Formula & Symmetry & Method & Calculated VBM–CBM gap [eV] \\
\hline
Al2In6O & Fm-3m & HSE03 & 0.00 \\
FeIr3 & P4/mmm & LDA & 0.00 \\